DFT results

r2SCAN predicts that HfMoGe [Pnma] (+3% biaxial strain in the (100) plane) has a longest Mo bond length in the first coordination shell of 2.780 angstrom and a (100) out-of-plane strain of -2.336 %.
r2SCAN+rVV10 predicts that SnMo2S5Se [Cm] (-1% biaxial strain in the (001) plane) has a longest Mo bond length in the first coordination shell of 2.791 angstrom and a (001) out-of-plane strain of 0.684 %.
r2SCAN predicts that MoWGe4 [Cmmm] has a longest Mo bond length in the first coordination shell of 2.765 angstrom.
r2SCAN predicts that orthorhombic CrMo$_3$ [#71] (+1% isotropic strain within the (001) plane) has a longest Mo bond length in the first coordination shell of 2.700 angstrom and a (001) out-of-plane strain of -0.975 %.
r2SCAN predicts that W4Mo [Fmmm] (+1.6% uniaxial strain along [010]) has a longest Mo bond length in the first coordination shell of 2.768 angstrom and a mean ε$_{trans}$ of -0.443 %.
r2SCAN predicts that orthorhombic Co$_2$Mo [#63] has a longest Mo bond length in the first coordination shell of 2.598 angstrom.
r2SCAN predicts that ZrMo2O8 [C2/c] (-2.4% uniaxial strain along [010]) has a longest Mo bond length in the first coordination shell of 2.063 angstrom and a mean ε$_{trans}$ of 0.646 %.
rVV10 gives monoclinic MoSnS$_4$ [#8] (+4.5% isotropic strain within the (100) plane) a longest Mo bond length in the first coordination shell of 2.549 angstrom and a (100) out-of-plane strain of -2.722 %.
r2SCAN+rVV10 predicts that monoclinic Mo$_2$WSTe$_3$Se$_2$ [#8] (-3% isotropic strain within the (001) plane) has a longest Mo bond length in the first coordination shell of 2.710 angstrom and a (001) out-of-plane strain of 2.071 %.
r2SCAN predicts that monoclinic ordered Ta$_5$Mo$_{0.5}$W$_{0.5}$ [#12] (-0.75% isotropic strain within the (001) plane) has a longest Mo bond length in the first coordination shell of 2.833 angstrom and a (001) out-of-plane strain of 0.836 %.
r2SCAN gives monoclinic Zr$_6$MoTi$_2$N$_3$ [#12] (uniaxial strain ε = -3% along [010]) a longest Mo bond length in the first coordination shell of 2.077 angstrom and a mean ε$_{trans}$ of 0.859 %.
r2SCAN gives orthorhombic molybdenum diphosphide (MoP$_2$) [#36] (uniaxial strain ε = -0.5% along [100]) a longest Mo bond length in the first coordination shell of 2.509 angstrom and a mean ε$_{trans}$ of 0.103 %.
r2SCAN predicts that MoW3 [Immm] (-2% biaxial strain in the (010) plane) has a longest Mo bond length in the first coordination shell of 2.752 angstrom and a (010) out-of-plane strain of 1.595 %.
r2SCAN+rVV10 gives orthorhombic ordered W$_{0.25}$Mo$_{0.75}$Te$_2$ [#44] (-1.5% isotropic strain within the (010) plane) a longest Mo bond length in the first coordination shell of 2.713 angstrom and a (010) out-of-plane strain of 0.872 %.
r2SCAN predicts that triclinic Mo$_2$W [#2] (+1.5% isotropic strain within the (010) plane) has a longest Mo bond length in the first coordination shell of 2.782 angstrom and a (010) out-of-plane strain of -1.220 %.
r2SCAN predicts that orthorhombic MoTa$_7$ [#65] (-2.4% isotropic strain within the (010) plane) has a longest Mo bond length in the first coordination shell of 2.773 angstrom and a (010) out-of-plane strain of 2.788 %.
r2SCAN predicts that Pt2Mo-type MoNi2 [Immm] (-3% biaxial strain in the (001) plane) has a longest Mo bond length in the first coordination shell of 2.579 angstrom and a (001) out-of-plane strain of 2.751 %.
r2SCAN gives orthorhombic Mo$_5$Ta [#65] (-1% isotropic strain within the (001) plane) a longest Mo bond length in the first coordination shell of 2.768 angstrom and a (001) out-of-plane strain of 0.864 %.
r2SCAN+D3(BJ) gives orthorhombic MoZrS$_4$ [#59] (uniaxial strain ε = +1.2% along [100]) a longest Mo bond length in the first coordination shell of 2.442 angstrom and a mean ε$_{trans}$ of -0.383 %.
r2SCAN gives MoW2N6 [C222] (at 1 GPa) a longest Mo bond length in the first coordination shell of 1.832 angstrom and a dilatation ΔV/V of -0.912 %.
r2SCAN gives orthorhombic ordered Ta$_{0.25}$Nb$_{0.75}$Mo [#47] a longest Mo bond length in the first coordination shell of 2.793 angstrom.
PBEsol predicts that β′-molybdic anhydride (-1% isotropic strain within the (001) plane) has a longest Mo bond length in the first coordination shell of 2.256 angstrom and a (001) out-of-plane strain of 0.261 %.